Computed values

With transition-state theory on rev-vdW-DF2//r²SCAN+rVV10, we obtain for the ligand transfer F* + SiBr4 → Br* + SiFBr3, which hands Br to a top Al atom (originally bonded to 3 O and 3 F) on surface-fluorinated α-Al2O3(0001), 15.3 F nm⁻² (simulation cell with a 1.37 nm² cross-section parallel to the surface) (remark: r2SCAN+rVV10 missed its lab check on barriers; a higher saddle may lie on the way; a surface atom is also pulled from its site) a log10 of the rate of crossing the barrier in s⁻¹ (from the gas at 1 Torr, per free site, 150 °C) of -30.3, a log10 of the rate of crossing the barrier in s⁻¹ (from the gas at 1 Torr, per free site, 250 °C) of -24.2, a log10 of the rate of crossing the barrier in s⁻¹ (from the gas at 1 Torr, per free site, 350 °C) of -20.1, a log10 of the rate constant of crossing the barrier in s⁻¹ (from the adsorbed state, 150 °C) of -21.3, a log10 of the rate constant of crossing the barrier in s⁻¹ (from the adsorbed state, 250 °C) of -14.8 and a log10 of the rate constant of crossing the barrier in s⁻¹ (from the adsorbed state, 350 °C) of -10.3.

Calculations on the etch step (*N)2(*NH)Si(OH) + H2O(g) + NH3(g) → (*N)(*NH)Si(OH)2 + *NH + NH3(g) (H2O breaking the Si-N back bond (to *N), with NH3 as the proton's relay) on β-Si3N4(0001) surface with 6.0 NH2 groups and 6.0 NH groups per nm² (computational cell spanning 1.50 nm² in the surface plane) with HSE06-D3(BJ)//r²SCAN+rVV10 with a CCSD(T) cluster correction (remark: not checked against measurements) yield a co-adsorption energy of both molecules before reaction (negative if bound) of -0.85 eV, a reaction energy (from the separated reactants to the separated products) of 1.02 eV and a reaction energy (from the separated reactants to the adsorbed products, before desorption) of 0.72 eV.

With ωB97M-V//ωB97X-D3(BJ), we obtain for the oxidative addition reaction IrH(PF3)3 + NH3 → IrH2(NH2)(PF3)3 in the gas phase (remark: this method missed its lab check on activation energies; the saddle lies below the product; strong spin-orbit coupling is left out) an activation enthalpy at 298 K (from separated reactants, singlet path) of 83.2 kJ/mol.

With HSE06 (relaxed in HSE06) + transition-state theory with r²SCAN prefactors, we obtain for H at an interstitial site in amorphous Al-Sn-Zn oxide (Al:Sn:Zn = 1:2:4 at. ratio) (site-averaged) (remark: a learned potential made the glass; not checked against measurements; a larger cell would probably lower r2SCAN's barrier at some sites) a log10 of the lowest-barrier hop's rate per second (charge -1, from H on metal to a hydroxyl, at 100 °C) of 1.6, a log10 of the lowest-barrier hop's rate per second (charge -1, from H on metal to a hydroxyl, at 250 °C) of 4.8 and a log10 of the lowest-barrier hop's rate per second (charge -1, from H on metal to a hydroxyl, at 400 °C) of 6.7.

Calculations on Ga-site Cd in zinc-blende GaAs (F-43m) (net charge -1 e) with r²SCAN yield a Bader charge of As (mean over 4 atoms 2.6 Å from the defect's centre) of -0.68 e and a Bader charge of Ga (mean over 11 atoms 4.0 Å from the defect's centre) of 0.67 e.

With r²SCAN, we obtain for a Ga atom (neighbours O at 1.81, 1.83, 1.87 and 1.99 Å; nearest metal In at 3.04 Å) in amorphous In-Ga-Zn-O (In:Ga:Zn = 3:2:1) (quenched, defect-free, sample ID 3) (remark: not checked against measurements; a learned potential made the glass) an initial-state Ga 1s binding-energy shift (relative to its element's mean in the defect-free film) of 0.34 eV.

Calculations on gaseous In(OSiH3) (name: (siloxo)indium) with binary-encounter-Bethe (BEB) theory on G0W0 levels//ωB97X-D3(BJ) (remark: not checked against measurements) yield a total electron-impact ionization cross section at 10 eV of 0.0259 Å², a total electron-impact ionization cross section at 12 eV of 0.651 Å², a total electron-impact ionization cross section at 15 eV of 2.09 Å², a total electron-impact ionization cross section at 20 eV of 4.45 Å², a total electron-impact ionization cross section at 30 eV of 7.52 Å² and a total electron-impact ionization cross section at 50 eV of 10.1 Å².

Calculations on a single W adatom on Ta(110) with Pt in a quarter of its top layer with GGA-PBEsol (remark: not checked against measurements; the added element's arrangement is assumed) yield a hopping diffusion barrier in the easiest direction of 1.673 eV and a barrier for exchange with a surface atom of 1.213 eV.

With ωB97X-D3(BJ), we obtain for the gas-phase reaction Hf(MeCp)2(CH3)2 + cyclo[CH2SiH2CH2SiH2] → Hf(CH2SiH2CH2SiH2(cyclo[CHCHCHCHC(CH3)]))(MeCp)(CH3)2 (second reactant: a molecular model of a carbosilane ring of two Si; surface modeled: a low-k organosilicate) a Si-C distance (reacting bond in the second reactant) of 1.89 Å, a Si-C Mayer bond order (reacting bond in the second reactant) of 1.03 and a Hirshfeld charge on the Si at the reaction site in the second reactant of 0.34 e.

With PBEsol on HSE06 geometries, we obtain for Os on Zn's site in wurtzite ZnO (P63mc) (charge +1, spin 3/2, about Cs symmetry, nucleus: O with 3 Zn at 1.95 to 2.07 Å and 1 Os at 1.96 Å, 1.96 Å from the atom with the most spin, mean of 2 alike) (remark: the ground state is unsure) an isotropic ¹⁷O hyperfine coupling a of -9.73 MHz, an axial ¹⁷O hyperfine coupling b (A∥ = a + 2b) of 3.95 MHz and a net spin on the atom (in its Voronoi cell) of 0.209 electrons.

Calculations on the reaction O-H* + SnMe(NMe2)3 → O-SnMe(NMe2)2* + HNMe2 (first ligand exchange) on hydroxylated rutile SnO2(110) at terminal and bridging OH coverages of 4.7 and 4.7 per nm² (cell cross-section 1.29 nm² parallel to the surface) with r²SCAN+rVV10 (remark: sensitive to the slab's thickness) yield a zero-point correction to the adsorption energy before reaction of 0.00 eV and a zero-point correction to the reaction energy (from the separated reactants to the separated products) of 0.02 eV.

Calculations on an O atom (bonded to 1 P at 1.64 Å and 1 Si at 1.64 Å with an angle of 152°; bonded to the added P; 0.7 Å into the Si from the interface) at a Si dangling bond (backed by two Si and one O) with P in place of the Si (charge 0; 1.1 Å into the Si from the interface) in a stack of SiO2/Si(001) interface with HSE (remark: one small model of the interface) yield an intrinsic-atomic-orbital (IAO) charge of O (ground state) of -0.85 e.

With HSE06//r²SCAN+rVV10, we obtain for the reaction H(surface) + HBr(g) → Br(surface) + H2(g) on Ge(100)-(2×1):H (one H on each dimer atom) with 3.1 H per nm² replaced by Br (simulation cell with a 1.28 nm² cross-section parallel to the surface) (remark: r2SCAN+rVV10 missed its lab check on metals) a mean reaction energy (from zero up to this coverage) of -0.66 eV and a mean reaction energy (from 1.6 per nm² up to this coverage) of -0.63 eV.

Calculations on a Fe interstitial in monoclinic HfO2 (net spin moment: 3 μB for charge +1, 2 μB for charge 0) with r²SCAN (remark: the carrier changes its orbital on the way; one vibration describes it poorly; from an extrapolated curve; such barriers missed their lab check, and real ones can be far lower) yield a classical capture barrier from the configuration-coordinate curves (electron capture at charge +1) of 0.02 eV.

Calculations on Rh migration by the vacancy mechanism in TiB2 (P6/mmm) (on Ti's site, paired with a vacancy of Ti) with r²SCAN (remark: this method missed its lab check; may not be converged with the cell's size) yield an activation energy of diffusion at a fixed vacancy concentration of 4.80 eV.

With PBEsol with a finer k-mesh on r²SCAN+rVV10 geometries, we obtain for a shorted FeCAP made of (001)-oriented Pca21 HfO2 and Mo(110) electrodes (8 cation planes thick, bcc Mo strained to fit the film, abrupt single-domain model, polarization counted from cubic fluorite, with 1/2 O added and 1/2 H added for each outermost cation at its top interface, at the bottom electrode) (remark: the same calculation in r2SCAN+rVV10 missed its lab check; includes any change in the interface's bonding) a change in the electron barrier on polarization switching (pointing away from the electrode minus toward it) of -0.51 eV.